At the r2SCAN+rVV10 level, Hf₂Si₃Bi₂ (#11) shows a volume of 21.1 Å³ per atom. According to HSE06 hybrid DFT, YB₃O₆ (#15) has a theoretical least direct gap of 7.67 eV.